With r2SCAN+SOC, we obtain for monoclinic ordered Hf0.2Ti0.8C [C2/m, #12] (remark: doubtful: it includes the strain energy of another functional's geometry) an E_f of -1.03 eV atom⁻¹.
Calculations on Hg substituting for Ga (site 2 of 2) in MnGa2S2Se2 [P1] (1 in 10) with AK13 yield a net spin magnetization integrated over the cell of 24 μB and a maximum local spin moment of 4.474 μB.